Calculated properties

formula & symmetry & theory & remark & result \\
\hline
MgTa2B6 & P6/mmm & r2SCAN meta-GGA & - & unscreened intraband plasma energy 4.68 eV; minimum unscreened plasma energy over polarizations 3.85 eV; energy of the lowest-lying plasmon 23.47 eV; solar absorptance at zero transmittance 42 %; visible light transmittance of a 10 nm film 21 %; width of the hyperbolic region 0.00 eV \\
CKN5O2 & P21/c, #14 & r²SCAN shifted to the HSE06 gap & - & photon energy at which the direct absorption coefficient reaches 1 μm⁻¹ 4.24 eV; calculated onset energy in excess of the band gap Eg 0.04 eV; photon energy at which the direct absorption coefficient reaches 10 μm⁻¹ 4.35 eV; 589 nm absorption coefficient due to k-conserving transitions 0.00 per μm; photovoltaic efficiency limit of a 0.5 μm film from direct optical transitions 0.0 % \\
Ni5TeZn & P4/mmm, #123 & r2SCAN meta-GGA & metallic, and in good metals electrons carry most of the heat & B/G 2.56; longitudinal sound velocity vL 5.24 km s⁻¹; transverse wave speed cT 2.66 km s⁻¹; Debye sound velocity vD 2.98 km s⁻¹; Debye temp. 378 K; minimum lattice contribution to the thermal conductivity 1.1 W/m-K \\
C2H18F6N8O2Si & P-1, #2 & r²SCAN+rVV10 shifted to the HSE06 gap & - & photon energy at which the direct absorption coefficient reaches 1 μm⁻¹ 7.17 eV; calculated onset energy in excess of the band gap Eg 0.34 eV; photon energy at which the direct absorption coefficient reaches 10 μm⁻¹ 7.38 eV; 589 nm absorption coefficient due to k-conserving transitions 0.00 per μm; photovoltaic efficiency limit of a 0.5 μm film from direct optical transitions 0.0 % \\